Calculated properties

[r2SCAN] BeAl₂SiN₄ (Pc): ΔEf = -1.50 eV per atom
[r2SCAN] LiBe₄H₃(BH₄)₆ (P4₂): ΔEf = -0.13 eV per atom
[r2SCAN] Ba₃Ni₃As₄ (Fmmm): ΔEf = -0.88 eV per atom
[r2SCAN+rVV10] Sc₂MgGeP₄ (Pm): ΔEf = -0.99 eV per atom
[r2SCAN] BCT-ZnO: ΔEf = -1.60 eV per atom; vs measured: ZnO (hexagonal, P63mc): formation enthalpy -350.5 kJ/mol (298 K)
[r2SCAN+rVV10] BeGa₂Te₂ (I4₁/amd): ΔEf = -0.30 eV per atom
[r2SCAN] Mo₃CrFe₆Ge₂ (P3m1): ΔEf = 0.01 eV per atom
[r2SCAN+U] ScTiRuO₆ (Pmn2₁): ΔEf = -2.59 eV per atom